Simulation summary

| Crystal | Symmetry | System | Method | Remark | Result |
|---|---|---|---|---|---|
| titanium niobium silicide (Ti₂NbSi₂) | P4/mbm | Sc at the Ti position, 1 out of 12 | LDA | doubtful: it includes the strain energy of another functional's geometry | substitutional energy 0.39 eV |
| intermetallic Ni₂InSn₂ | - | (100) thin film, ~9 Å thick ({100} of the parent tetragonal lattice), outermost Sn replaced by Bi | r²SCAN | - | vacuum work function 4.11 eV |
| iridium silicide (Ir₂Si) | Pnma | Ge at the Si position, 1 out of 8 | OFR2 | - | near-Fermi-level density of states (DOS, window half-width ≈ 0.4 eV) 0.491 states/eV per atom |
| La2Ni2Zn | Immm | (100) surface, 8.6 Å film | HSE12s+SOC | - | calculated E_g 0.00 eV |